Simulation summary

- Ag8As (I4/mmm), (100) surface, 17.3 Å film: HSE06 hybrid DFT N(E) within ~0.2 eV of E_F 0.275 states/eV per atom
- Cr4SbSe8 (R-3m), neutral Se vacancy (3-fold site), 26-atom cell, from the pure elements: DFT (PBEsol) defect formation energy 1.37 eV
- (1 1 0)-oriented MnCo5 surface (P4/mmm, tetragonal), d_slab = 10.3 Å: r2SCAN meta-GGA theoretical energy gap 0.00 eV
- Co3Cu4 (I4mm), (100) surface, 6.2 Å film: DFT (PBEsol) workfunction 4.53 eV
- Mn2ZnC (R-3m, rhombohedral): HSE06 hybrid DFT N(E) within ~0.4 eV of E_F 0.308 states/eV per atom, near-E_F spin polarization -17.94 %, maximum local spin moment 3.151 μ_B
- Ru3CuAl4 (P4/mmm), Zn substituting for Al, 25% Zn: DFT (PBEsol) N(E) within ~0.4 eV of E_F 0.591 states/eV per atom
- Au (gold) (C2/m, monoclinic): DFT (PBEsol) minimum interatomic distance 2.866 Å
- (0 1 0)-oriented Co3Si surface (Cmcm, orthorhombic), d_slab = 3.7 Å: r2SCAN meta-GGA (remark: doubtful) net magnetic moment μ 1.24 μB per atom
- TiMo3Se3Te5 (P1, triclinic), S_Se defect (next to 1 Mo and 2 Ti), on 1 of 6 sublattice sites: vdW-DF-cx (remark: doubtful: it includes the strain energy of another functional's geometry) substitution energy -0.73 eV
- Ta5Bi (P2/m, monoclinic): SevenNet-l3i5 (machine-learned potential) (remark: doubtful: it relaxed to a cell whose proportions differ from the given one's by over 8%) volume per atom 19.2 Å3/atom
- SnSi2Ge3 (P-4m2, tetragonal), neutral V_Ge defect (site 4 of 4), 24-atom supercell, elemental reference states: rMS-RPBEl (remark: doubtful: it includes the strain energy of another functional's geometry) defect formation energy 1.02 eV
- Sr4Te3 (R-3m, rhombohedral): PET-OMat-S (machine-learned potential) elastic stiffness c44 11.25 GPa, Poisson's ratio (Hill) 0.286, isotropic aggregate V_P 3.048 km s⁻¹, transverse sound velocity v_t of the polycrystalline aggregate 1.667 km s⁻¹, Debye temperature derived from elastic moduli 159.3 K
- CuNiAl4Ru4 (P4/m): r2SCAN meta-GGA formation energy per atom -0.50 eV/atom
- (1 0 0)-oriented GaAl4P4As surface (Imm2, orthorhombic), d_slab = 5.8 Å: TASK valence band maximum below the vacuum level 5.70 eV
- Sr2CaPbSe4 (P2/m, monoclinic): r2SCAN meta-GGA average bond length from Sr to its 6 closest atoms 3.119 Å
- Cr2Co3Ir3 (Fmmm, orthorhombic): r²SCAN+rVV10 (remark: doubtful) net magnetic moment μ 0.10 μB per atom
- (1 0 0)-oriented CeCu2Si2 surface (I4/mmm, tetragonal), d_slab = 6.0 Å: HISS (remark: doubtful: the average over energy may be far from the value at the Fermi level itself, and can even change the other way) N(E) within ~0.2 eV of E_F 0.663 states/eV per atom
- Sc8C3O (R-3m): r2SCAN meta-GGA N(E) within ~0.4 eV of E_F 0.595 states/eV per atom
- (1 0 0)-oriented Mn3B4 surface (Immm, orthorhombic), d_slab = 5.8 Å: HSE03 N(E) within ~0.2 eV of E_F 0.275 states/eV per atom, near-E_F spin polarization -34.55 %, maximum local spin moment 3.651 μ_B
- SrAuAl6 (P4/mmm, tetragonal): HSE06 hybrid DFT N(E) within ~0.4 eV of E_F 0.202 states/eV per atom
- Sc2Rh6B (Fm-3m), (111) surface, 9.1 Å film: HSE06 hybrid DFT workfunction 4.36 eV
- Ba2IrNiO6 (Fm-3m, cubic): HSE06 hybrid DFT theoretical largest spacing between adjacent energy levels near the Fermi level 1.686 eV, theoretical E_LUMO − E_HOMO 1.686 eV, maximum local spin moment 1.763 μ_B
- MgCdZnSe3 (P3m1, trigonal): MS0 theoretical largest spacing between adjacent energy levels near the Fermi level 1.522 eV, theoretical E_LUMO − E_HOMO 1.522 eV
- NaScIn2Cl6 (R3, rhombohedral), Hg_In defect (site 2 of 2), on 1 of 8 sublattice sites: HLE17 theoretical largest spacing between adjacent energy levels near the Fermi level 1.516 eV, theoretical E_LUMO − E_HOMO 0.808 eV
- (0001)-oriented NpPd3 surface (P6_3/mmc, hexagonal), d_slab = 21.3 Å: DFT (PBEsol) net magnetic moment μ 0.85 μB per atom
- KLaS2 (potassium lanthanum sulfide) (R-3m, rhombohedral), (11-20)-oriented surface, d_slab = 8.5 Å: PET-MAD-S 1.6 (machine-learned potential) specific surface energy 0.73 J/m2
- TaSe2H (R3m, rhombohedral), 2D slab, 2 monolayers: r²SCAN+D3(BJ) CBM depth below vacuum 3.75 eV
- (11-20)-oriented TaWC2 surface (P-6m2, hexagonal), d_slab = 7.4 Å: HSEsol N(E) within ~0.2 eV of E_F 0.375 states/eV per atom
- MgZr9In2 (P4/mmm), neutral In vacancy, 24-atom cell, from the pure elements: HSE06 hybrid DFT (remark: doubtful: it includes the strain energy of another functional's geometry) defect formation energy 4.24 eV
- MgBeSi2P4 (I-4, tetragonal), Sn_Si defect (site 2 of 2), on 1 of 10 sublattice sites: MACE-MPA-0 (machine-learned potential) substitution energy 0.37 eV
- La2NiPtO6 (C2/m, monoclinic), Cr_Ni defect, on 1 of 4 sublattice sites: HSE06 hybrid DFT (remark: not the ground state) theoretical largest spacing between adjacent energy levels near the Fermi level 1.940 eV, theoretical E_LUMO − E_HOMO 0.000 eV, net magnetic moment of the simulation cell (spin only) 10 μ_B
- NbW2SnS8 (P3m1), neutral W vacancy (site 2 of 2), 36-atom cell: rev-vdW-DF2 N(E) within ~0.4 eV of E_F 0.278 states/eV per atom